DFT results

According to r²SCAN+rVV10, C12H12N2Te2 [P-1] (at 8 GPa) has an average electron effective mass of 0.63 m0.

At the DFT (PBEsol) level, SrCu2O2 [I4_1/amd] (-1.5% biaxial strain in the (100) plane) shows an average electron effective mass of 0.28 m0.

According to DFT (PBEsol), In5GaAlP7 [R3m] (-1.2% biaxial strain in the (0001) plane) has an average electron effective mass of 0.09 m0.

According to DFT (r2SCAN), AgAlGeS4 [I-4] (-1% uniaxial strain along [001]) (remark: doubtful) has an average electron effective mass of 1.74 m0.